Simulation summary

compound & symmetry & case & method & remark & result \\
\hline
ordered LiTa₀.₅Nb₀.₅O₃ & C2 & (100) plane strained biaxially by +2% & DFT-r2SCAN & doubtful & electron effective mass 3.16 electron masses \\
CaCl2-type calcium dibromide & - & (100) plane strained biaxially by +2.4% & vdW-DF-cx & - & hole mass (harmonic mean over directions) 0.840 m_e; energy relative to the unstrained cell 3.427 meV/atom; mean in-plane stress, positive in tension 0.693 GPa \\
ordered Cd₀.₅Hg₀.₅S & P3m1 & P3m1 site ordering, fraction of unlike pairs = 50% & RPBE & - & volume 27.7 Å³ per atom \\
InCuO & P4̄2m & - & DFT-PBEsol & - & density of states within about 0.4 eV of the Fermi level 0.392 states/eV per atom \\
Ta₂NbSi₆ & C222 & (001) plane strained biaxially by -1% & DFT (LDA) & - & density of states at the Fermi level 0.370 states/eV per atom \\
C15 ZrMo2 & Fd-3m & -0.8% biaxial strain in the (001) plane & DFT (LDA) & - & density of states within about 0.2 eV of the Fermi level 0.532 states/eV per atom; energy relative to the unstrained cell 1.667 meV/atom; mean in-plane stress, positive in tension -1.920 GPa \\
ordered Zr₀.₂₅Ti₀.₇₅O₂ & P1 & (001) plane strained biaxially by -1% & rigid-ion Morse (force field) & doubtful & energy relative to the unstrained cell 2.193 meV/atom; mean in-plane stress, positive in tension -2.935 GPa \\
SrPbHfTiO6 & I-4 & -1% biaxial strain in the (100) plane & DFT-PBEsol & - & lattice constant c 7.981 Å; density 8.147 g/cm³; mean distance to the nearest neighbour 2.088 Å; shortest distance from O to its first shell of neighbours 1.938 Å; longest distance from O to its first shell of neighbours 2.062 Å; strain normal to the (100) plane 0.843 % \\
Na2HfMoO6 & R3 & +0.5% uniaxial strain along [1-100] & PET-OMat-S (machine-learned potential) & - & energy relative to the unstrained cell 0.062 meV/atom; uniaxial stress, positive in tension 0.968 GPa \\
ZrTiVN₃ & P3m1 & (112̄0) plane strained biaxially by -3% & DFT-PBEsol & - & density of states within about 0.2 eV of the Fermi level 0.497 states/eV per atom; energy relative to the unstrained cell 32.51 meV/atom; mean in-plane stress, positive in tension -18.21 GPa \\
ScGaN2 & P4/mmm & - & DFT-PBEsol & - & elastic constant C44 154.6 GPa \\
ordered In₀.₅Ga₀.₅N & P3m1 & applied [0001]–[11̄00] shear of +2.4% & PET-OMat-S+D3(BJ) (machine-learned potential) & without LO-TO splitting & highest zone-center phonon 641 cm⁻¹ \\